Simulation summary

According to r2SCAN+rVV10, the reaction Si-C + NH3 → Si-NH2 + H-C of one molecule with one Si-C bond in hydrogenated amorphous SiCN with 21 atomic percent hydrogen (simulated as Si₄₆N₃₂C₂₆H₂₈) (scission of a representative 1.9 Å bond, with 2 N and 2 C around the attacked silicon and 2 H and 2 Si around the leaving carbon, whose other bonds lie 107°, 110° and 112° from it) (remark: the glass is a bond-switching model; this glass's gap and easiest reactions may be those of defects) has a calculated Γ-point band gap of the cell before the molecule is introduced of 1.75 eV, a calculated HOMO–LUMO gap of the reactant-complex cell at Γ of 1.55 eV and a calculated HOMO–LUMO gap of the product cell at Γ of 1.83 eV.

At the PBE0-D3(BJ) on r2SCAN+rVV10 geometries level, the reaction Si-N + CH3OH → Si-OCH3 + H-N of one molecule with one Si-N bond in hydrogenated amorphous silicon carbonitride (SiCN:H) with 39% H (modelled as Si36N22C28H54) (at one 1.75 Å bond picked for a low transition state, with the attacked Si bonded to 1 H and 3 N, and the leaving N to 3 Si at angles of 113° and 122° to the bond) (remark: the glass is a bond-switching model) shows a calculated Γ-point band gap of the cell before the molecule is introduced of 5.49 eV, a calculated HOMO–LUMO gap of the reactant-complex cell at Γ of 5.57 eV and a calculated HOMO–LUMO gap of the product cell at Γ of 5.57 eV.